With r2SCAN+rVV10 on rev-vdW-DF2 geometries, we obtain for an ordered monolayer of the sulfonic acid C4H10O3S (R-SO3H → RSO3* + ½ H2, R = butyl) on bare Al(111) substrate (remark: this kind of calculation missed its lab check) a grafting density σ with minimum energy per molecule (σ = 3.63, 4.15 or 4.84) of 4.15 molecules/nm².
With scalar-relativistic LDA, we obtain for a free pair of neutral lutetium and rhenium atoms (lowest state identified, atoms colliding head-on, vs. initial relative kinetic energy) (remark: not checked against measurements; lacks spin-orbit coupling, which matters here) a minimum internuclear distance at a collision energy of 1 eV of 1.767 angstrom, a minimum internuclear distance at a collision energy of 3 eV of 1.704 angstrom, a minimum internuclear distance at a collision energy of 10 eV of 1.569 angstrom, a minimum internuclear distance at a collision energy of 30 eV of 1.398 angstrom and a minimum internuclear distance at a collision energy of 100 eV of 1.177 angstrom.
With ωB97M-V//ωB97X-D3(BJ), we obtain for gaseous YCl2(OSiMe3) (name: dichloro(trimethylsiloxo)yttrium) a contribution of carbon 2p atomic orbitals to the molecular orbital that loses an electron on vertical ionization of 49 %, a contribution of oxygen 2p atomic orbitals to the molecular orbital that loses an electron on vertical ionization of 29 %, a contribution of silicon 3p atomic orbitals to the molecular orbital that loses an electron on vertical ionization of 6 %, a contribution of hydrogen 1s atomic orbitals to the molecular orbital that loses an electron on vertical ionization of 5 % and a √⟨r²⟩ of the orbital emptied upon vertical ionization of 2.1 angstrom.
Calculations on the hydrogen-chlorine pair (H_i–Cl_Se) in 2H-tungsten diselenide (2H polytype, at the measured lattice, charge -1, Cs symmetry, local vibrational mode: the 3rd highest of 3) with RPBE yield a harmonic frequency of 761 cm-1.
With r2SCAN+rVV10, we obtain for a (111) superlattice of perovskite BaTiO3 and BaSnO3 (2 and 2 cation planes in turn, stress-free, space group R-3m) (remark: not checked against measurements; its symmetry isn't settled) a calculated band gap of 2.88 eV.
Calculations on P substituting for Cu at the coincidence interface of Al-terminated θ-CuAl2(001) with N-terminated WC-type TaN(0001) (most stable site, one solute atom per 1.08 nm², matched at 3:15 surface cells, rotated by 15°, TaN strained by 0.1% and -3.7%) with DFT-r2SCAN (remark: an idealized interface, with no sites tried inside the TaN) yield a minimum P-Cu distance from the solute of 2.29 angstrom, a minimum P-Al distance from the solute of 2.48 angstrom and a Voronoi cell volume of the P solute of 14.8 Å3.
Calculations on a zero-bias junction of FE HfO2(001) (Pca2_1) with O-terminated IrO2(100) on both sides (8 cation planes thick, rutile IrO2 strained to fit the film, abrupt single-domain model, polarization counted from cubic fluorite, polarized from bottom to top, with one O moved from the film's outermost layer into the electrode at the top interface, one per 79 Å², neutral cell) with RPBE on r2SCAN+rVV10 geometries (remark: the same calculation in r2SCAN+rVV10 missed its lab check; the electrode is strained by up to 5.1%; the film became distorted at an interface) yield an energy cost of moving the O atom from the film into the electrode of 5.50 eV.
With TASK on r2SCAN geometries, we obtain for InAs (space group F-43m) doped with Ca to 1.1×10²¹ cm⁻³ (6.25% substitution of In) (periodic impurity array (q = 0), undoped r2SCAN+rVV10 latt. params., w/o SOC) (remark: the same calculation in HSE06 missed its lab check) a calculated change in E_g with doping (host-like valence edge to host-like conduction edge) of 0.270 eV.
Calculations on Ca diffusion in bulk fcc Rh with DFT-PBEsol (remark: the same calculation in r2SCAN missed its lab check) yield a vacancy-mediated migration barrier of substitutional Ca on Rh sites, as an Ca–vacancy pair of 1.95 eV.
Calculations on randomly distributed Cu_Al substitutional defects in intermetallic Cu2Al3 [#164] (6.0 defects per 100 lattice sites, i.e. 10% of the Al sublattice) with DFT-PBEsol yield a typical spacing from one copper atom to the closest other copper atom of 2.58 angstrom, a typical distance d(Cu–Al) to the closest Al atom of 2.44 angstrom and a typical spacing from one aluminum atom to the closest other aluminum atom of 2.77 angstrom.
Calculations on gaseous BBr3(NHMe2) (name: tribromo(dimethylamine)boron) with ωB97M-V//ωB97X-D3(BJ) (remark: not checked against measurements) yield a vertical ionisation energy (VIE) of 9.42 eV, an AIE of 8.94 eV, an AEA to a weakly bound anionic complex of fragments of 0.38 eV and a VDE of the anionic complex of weakly interacting fragments of 2.97 eV.
With harmonic transition-state theory on rev-vdW-DF2, we obtain for the reaction Ni(iPr-amd)2* → Ni(iPr-amd)* + iPr-amd* on Ni/Si-terminated NiSi(111) precovered with 3.9 CH3 per nm² (1.54 nm² cell, iPr-amd: N,N'-diisopropylacetamidinate) (remark: this method missed its lab check on clean surfaces' barriers; the surface itself rearranges; the layer rearranges into a higher form than its reference, and a lower one may exist; a lower path may have been missed; any barrier to entering the layer is left out; may be too fast, as any rise to the separated fragments isn't counted) a log10 of the reactive sticking coefficient at 300 °C, neglecting site blocking by the layer of -5.2.
Calculations on HfO2 (polar orthorhombic, Pca2_1) co-doped with Al on 3.12% and Y on 3.12% of cation sites, with charge-compensating vacancies on 1.56% of the O sublattice (zero stress, one Hf30AlYO63 SQS supercell, coherent switching path through the t-phase) with r2SCAN+rVV10 (remark: this method missed its lab check; the tetragonal structure is distorted; real films switch at far lower fields) yield an intrinsic switching field from the maximum slope of the energy path, forward of 18.8 MV/cm and an intrinsic coercive field from max. dE/dP along the path, backward switching of 14.7 MV/cm.
Calculations on GaN (wurtzite), Fe content 16.7% of cation sites (0 GPa, Ga40Fe8N48 quasirandom supercell, single configuration) with DFT-HSE06 (remark: not checked against measurements; an electronic state is unsure) yield a longitudinal wave velocity along the c axis at constant electric displacement of 8.00 km/s.
Calculations on an In atom (with a share of the trapped electrons; neighbours O at 2.23, 2.25, 2.28, 2.28 and 2.39 Å; nearest metal Ga at 2.65 Å; 2.62 Å from the defect) at interstitial H (charge -1; as a hydroxyl; nearest metals Ga at 2.4 Å, In at 2.5 Å, In at 2.6 Å, Ga at 2.9 Å and In at 3.1 Å) in In-Ga-Zn oxide (amorphous, 3:1:1 metal atomic ratio) with DFT-r2SCAN (remark: such values missed their lab check, which had only other elements; a learned potential made the glass; it may ionize in a larger cell; metals trap two of the electrons, and in HSE06 such forms are almost never as stable as charge +1; includes a lasting rearrangement of the glass) yield a quadrupole coupling constant C_Q of ¹¹⁵In of -219 MHz and an EFG asymmetry parameter η of 0.50.
Calculations on vanadium (V, which isn't a vacancy) on Ti's site in tetragonal PbTiO3 [P4mm] with DFT-r2SCAN yield a no. of unpaired e⁻ (charge +1) of 0.0, a no. of unpaired e⁻ (charge 0) of 1 and a V local moment for q = 0 (PAW sphere) of 0.94 Bohr magnetons.
With TASK on r2SCAN+rVV10 geometries, we obtain for Te-doped 2H-WS2 (P63/mmc) with 2.08% of S sites substituted (7.7×10²⁰ cm⁻³) (layered bulk, neutral dopants in a periodic supercell, undoped r2SCAN+rVV10 lattice parameters, without SOC) (remark: not checked against measurements) an energy of the conduction-band valley on the K→H line at 0.25 of its length relative to the CB minimum, undoped host of 0.022 eV and a Δ(E_valley − E_CBM) on doping for the conduction valley at fraction 0.25 from K toward H of 0.061 eV.
Calculations on Cl on O's site next to Ga on Zr's site in monoclinic ZrO2 [P21/c] (charge 0, on the O site with 3 Zr at 2.05 to 2.16 Å, atom: Ga with 5 O at 1.89 to 2.10 Å and 1 Cl at 2.31 Å, part of the defect) with HSE06 ΔSCF on r2SCAN geometries (remark: such values missed their lab check, which had only other elements) yield a Ga 2p BE shift referenced to the gallium-on-zirconium defect with charge -1 of 0.24 eV.
With DFT-HSE06, we obtain for V_Si near the interface of HfO2-capped SiO2 on Si(110) (6.5 Å inside the Si from Si/SiO2 interface 1 (top (110) face of Si), site with 4 bonds to Si) (remark: one site in one model; one charge is only metastable; a nearby site is lower; a lower state of another sort isn't counted; this method missed its lab check) an E_t − E_v (+2/+1), Si of -0.20 eV, a (+2/+1) charge transition level below the CBM of Si of 1.33 eV, a +2/+1 trap level above the valence band edge of amorphous SiO2 of 3.36 eV, a trap depth below the conduction band of amorphous SiO2, +2/+1 transition of 4.12 eV, a +2/+1 trap level above the valence band edge of amorphous HfO2 of 2.67 eV and a trap depth below the conduction band of amorphous HfO2, +2/+1 transition of 2.88 eV.
Calculations on the gas-phase reaction Li(C5Me5) → Li + C5Me5 with a collision-limit estimate on ωB97M-V//PBE0-D3(BJ) (remark: not checked against measurements) yield an upper limit of log10 k∞ (k∞ in s⁻¹) at 200 °C of -17.1, an upper limit of log10 k∞ (k∞ in s⁻¹) at 300 °C of -11.1 and an upper limit of log10 k∞ (k∞ in s⁻¹) at 400 °C of -6.9.
Calculations on the oxygen-sulfur pair (O_i–S_Si) in silicon-I (minimum-energy configuration at every charge state) with DFT-r2SCAN yield a V_rel (q = +1, E_F = VBM) of 12.9 Å3, a relaxation volume for q = +1, E_F at the CBM of 10.1 Å3, a lowest (most negative or least positive) strain derivative of the formation energy among defect orientations, (001) biaxial tension, charge state +1, Fermi level at the valence band maximum of -112 meV/%, a biaxial strain coefficient of the defect formation energy ((001) plane, tensile positive), highest value over all orientations, charge state +1, Fermi energy at the valence-band edge of -86 meV/%, a strain sensitivity of the defect formation energy under [110] uniaxial tensile stress, signed minimum over orientations (q = +1, Fermi level at VBM) of -142 meV/% and a strain coefficient of the formation energy (tension positive) for uniaxial loading along [110] with free lateral relaxation, most positive over orientations, charge +1, Fermi level at E_V of 37 meV/%.
Calculations on the gas-phase reaction SnCl2 + PH3 → Sn(PH2)Cl + HCl with PW6B95-D3(BJ)//ωB97X-D3(BJ) (remark: the same calculation in ωB97M-V missed its lab check on activation energies; the saddle lies below the separated products) yield an enthalpy of the singlet transition state relative to the separated reactants at 298 K of 78.1 kJ mol⁻¹.
With HISS, we obtain for a substitutional fluorine impurity (F_O) in an amorphous oxide of Ga and Zn in the atomic ratio 1:2 (oxygen position formerly bound to gallium (1.77 Å) and zinc (1.90, 1.96 Å), electron chemical potential at the CBM, atomic references ½F2 and ½O2) (remark: a learned potential made the glass; not checked against measurements; one site in one model) a formation energy of the defect in the +1 charge state of -0.15 eV.
Calculations on an O atom (bonded to 3 In and 1 Ga; 2.60 Å from the defect) at an O vacancy holding one H (charge -1; as H on metal; the missing O was bonded to 4 In; nearest metals In at 2.0 Å, In at 2.3 Å, In at 2.3 Å, In at 2.3 Å and In at 3.6 Å) in a-InGaO (In:Ga = 3:1) with DFT-r2SCAN (remark: such values missed their lab check; a learned potential made the glass; it may ionize in a larger cell; metals trap two of the electrons, and in HSE06 such forms are almost never as stable as charge +1) yield an oxygen-17 quadrupolar coupling C_Q of 2.03 MHz and an EFG asymmetry parameter η of 0.88.
With LAK on r2SCAN geometries, we obtain for an In atom (bonded to 5 O; 3.47 Å from the defect) at an O vacancy holding two H (charge 0; as two H on metals; the missing O was bonded to 3 In; nearest metals In at 1.8 Å, In at 2.3 Å, In at 2.4 Å, In at 3.1 Å and In at 3.3 Å) in a-InZnO (In:Zn = 5:1) (remark: such values missed their lab check, which had only other elements; a learned potential made the glass) a quadrupole coupling constant C_Q of ¹¹⁵In of -131 MHz.
Calculations on Ge on Si's site next to Mg on Si's site in 4H-SiC [P63mc] (on the hexagonal site of Si and the quasi-cubic site of Si, net spin 2 μB at charge 0 and 1 μB at charge -1) with DFT-r2SCAN (remark: the pair isn't bound at some charges; this method missed its lab check) yield a (0/−) thermodynamic transition level above the valence band edge of 0.44 eV and a (0/−) thermodynamic transition level below the conduction band edge of 2.16 eV.
With one-shot HSE06 on r2SCAN+rVV10 orbitals and geometries, we obtain for an unsupported 5-cation-layer (111) slab cleaved from ferroelectric o-Hf0.5Zr0.5O2 (Pca21) (P along c, Hf/Zr alternating planes, +P face with 1 additional O²⁻ and −P face missing 1 O²⁻ per 45 Å² cell) (remark: not checked against measurements; the k-mesh can miss a band edge) a χ (bulk CBM, P⁺ surface) of 1.28 eV and a bulk-based EA of the negatively polarized surface of 1.01 eV.
With rev-vdW-DF2, we obtain for the band of the O-H stretch of hydrogen-bonded OH bonded to Al and Si (one mode per cell) at the reacting site after the step O-SiMe3* + AlMe3 → O-AlMe2* + SiMe4 (earlier: SiMe3(NMe2) binds at O-H and loses NMe2 as HNMe2) on α-cristobalite SiO2(101) with 4.9 single silanols per nm² (1.6 nm² cell) (remark: such values missed their lab check in r2SCAN+rVV10; the product may have lower forms) a harmonic vibrational frequency of 3376 cm-1.
Calculations on an O atom (bonded to 2 In and 2 Zn; 2.90 Å from the defect) at an O vacancy with two H 4.1 and 4.2 Å away (charge 0; as two H on metals; the missing O was bonded to 4 In; the metals nearest to the vacant site are In at 2.3 Å, In at 2.6 Å, In at 2.6 Å, In at 2.8 Å and Zn at 3.0 Å) in a-InZnO (In:Zn = 1:2) with DFT-r2SCAN (remark: not checked against measurements; a learned potential made the glass; with the core hole its sign may differ) yield an initial-state O 1s core-level binding energy shift relative to the O average in the defect-free film of 0.21 eV and an O 1s binding energy shift without final-state effects, relative to the same atom in the absence of the defect of -0.04 eV.
Calculations on the O atom (of those within 4 Å) whose 1s level changes most at an O vacancy (charge 0) in a-InZnO (In:Zn = 1:5) with LAK with a full core hole on r2SCAN geometries (remark: such values missed their lab check; a learned potential made the glass; some sites may ionize in a larger cell; some sites include a lasting rearrangement of the glass) yield an O K-edge XAS onset energy averaged over 24 sites (at a cross section of 0.25 Mb, broadened by 1 eV, aligned to the experimental ZnO peak) of 531.49 eV, a 24-site minimum of the O K-shell photoabsorption threshold E_th (0.25 Mb crossing, 1 eV smearing, calibrated to the experimental ZnO peak position) of 530.36 eV, a highest O K-edge XAS onset energy among 24 sites (at a cross section of 0.25 Mb, broadened by 1 eV, aligned to the experimental ZnO peak) of 532.08 eV, a SD (1σ) of the O K-edge XANES onset energy over 24 sites of 0.45 eV, an average O K-edge NEXAFS onset energy (9 sites each bonded to 1 In and 3 Zn, 0.25 Mb cross-section criterion, 1 eV broadening, aligned using the experimental ZnO peak) of 531.46 eV and an O K-edge onset for O bonded to 4 Zn (σ = 0.25 Mb, 1 eV broadening, calibrated to expt. ZnO peak, avg. of 8 sites) of 531.68 eV.
With r2SCAN ΔSCF, we obtain for the antimony-aluminum pair (SbGe–AlGe) in diamond-cubic germanium (at the measured lattice, charge 0, atom: Ge with 1 Al at 2.43 Å and 3 Ge at 2.44 Å, 2.4 Å from the defect) (remark: such values missed their lab check; one k-point can split like atoms by about 0.3 eV) a Ge 2p core-level shift (CLS) referenced to the ideal bulk crystal of -0.38 eV, an initial-state term of ΔE_B(Ge 2p) (defective minus perfect crystal) of -0.37 eV and a screening contribution to the Ge 2p binding-energy shift with respect to the pristine crystal of -0.01 eV.
With rev-vdW-DF2, we obtain for the surface reaction Si3H8(a) → SiH3SiH2SiH2(a) + H(a) on the Si termination of HfSi(210) (unit cell axes b < c < a) (remark: not checked against measurements; an adsorbate has partly split) a reaction energy at infinite separation of the adsorbed species of -0.25 eV.